Simulation summary

atomic O adsorbed on fluorinated α-Al2O3(1-102), with 8.2 terminal F and 8.2 bridging F per nm², coverage 0.82 per nm² / RPBE-D3//r2SCAN+rVV10 (remark: not checked against measurements; the gap nearly closes, so it's sensitive to the cell and method; the surface is metastable, as it has a lower form; a bond of the surface opens) / E_ads (negative for stable adsorption): -0.93 eV / binding energy relative to ½ O2 (negative = more stable than ½ O2): 1.96 eV
reaction Hdmap* → dmap* + H* on Cu(111), Hdmap: 1-dimethylamino-2-propanol, dmap: 1-dimethylamino-2-propoxide / r2SCAN+rVV10//rev-vdW-DF2 (remark: not checked against measurements) / surface reaction energy ΔE, each adsorbate in its own cell: -0.64 eV
c-silicon, Sn_Si-Si_i complex, charge +1, spin 1/2, about Cs symmetry, nucleus: Si with 4 Si at 2.38 to 2.39 Å, 2.77 Å from the atom with the most spin / r2SCAN on HSE06 geometries (remark: this charge is never the stable one) / site spin magnetisation (Voronoi-cell integration): 0.015 electrons
gas-phase reaction GaMe2(StBu) → GaMe2 + StBu / CCSD(T)//PBE0-D3(BJ) (remark: not checked against measurements) / bond dissociation energy at 298 K (as an enthalpy): 356.7 kJ mol⁻¹
one Ir atom on free-standing monolayer 1T-TiS2 with one S vacancy in the upper face, where it lands from above / r2SCAN+rVV10 (remark: this method missed its lab check) / height above the mid-plane of the sheet: 1.57 Å
gas-phase reaction LaEt3 → LaEt2 + Et / a collision-limit estimate on CCSD(T)//PBE0-D3(BJ) (remark: not checked against measurements) / log10(k∞,max/s⁻¹) at 200 °C: -8.6 / log10(k∞,max/s⁻¹) at 300 °C: -3.6 / log10(k∞,max/s⁻¹) at 400 °C: -0.1
alpha-gallium oxide (space group R-3c), P_Ga / DD-RSH-CAM / nearest-neighbour P–O distance, charge state +2: 1.66 Å / distance of the P atom from the lattice site, charge +2: 0.18 Å / nearest-neighbour P–O distance, charge state 0: 1.66 Å / distance of the P atom from the lattice site, charge 0: 0.32 Å
TiN (100), bare, HfCl4 adsorbed on a full inhibitor layer of acetic acid (bound by AcOH → C2H3O2* + ½ H2; 5.6 per nm²), 1.78 nm² cell / transition-state theory on optB88-vdW//r2SCAN+rVV10 (remark: not checked against measurements; with estimated vibrations) / log10(k_des/s⁻¹) for molecular desorption at 150 °C: 12.0 / log10(k_des/s⁻¹) for molecular desorption at 250 °C: 12.9
Si3N4(10-10) (β phase, clean surface + 1.5 adsorbed HCl per nm²), reaction HCl(g) → HCl(surface, split or whole), 1.32 nm² cell / RPA@PBEsol//r2SCAN+rVV10 (remark: not checked against measurements; a rebuilt layer, which a real surface needn't reach) / mean reaction energy between zero coverage and this coverage: -4.18 eV
W (space group Im-3m), N migration by the interstitial mechanism / PBEsol + harmonic transition-state theory on rescaled r2SCAN geometries and vibrations (remark: the same calculation in r2SCAN missed its lab check on diffusivities) / base-10 logarithm of the diffusivity D (m²/s) at 100 °C: -17.4 / base-10 logarithm of the diffusivity D (m²/s) at 400 °C: -12.7 / base-10 logarithm of the diffusivity D (m²/s) at 800 °C: -10.5 / Arrhenius activation energy E_a of diffusion at 400 °C: 0.78 eV / log10 of the diffusion pre-exponential factor D_0 (m²/s) at 400 °C: -6.9
aqueous cleavage of the Si-O bond of Si(OH)3-OB(OH)3⁻ (a cluster model of borosilicate glass) by HF with H3O⁺, 3 further explicit waters, etchant at 1 mol/L, its parts already together, associative path / r2SCAN-D4/SMD//B3LYP-D4 (remark: this method missed its lab check; the change with temperature is unreliable) / log10 of the pseudo-first-order Eyring rate constant per bond in s⁻¹ at 80 °C and 1 mol/L preassociated etchant: 5.5
the aqueous cleavage of the As-O bond of As(OH)2-OAs(OH)2 (a cluster model of the native oxide of a III-V compound of As) by water, 3 further explicit waters, in pure water, associative path / ωB97M-V/C-PCM//B3LYP-D4 (remark: this method missed its lab check; in ωB97M-V/SMD it lies below a neighboring minimum, so is no barrier from that side) / ΔG_TS1 relative to the sum of the isolated reactants (As–O bond making, T = 25 °C): 85.8 kJ mol⁻¹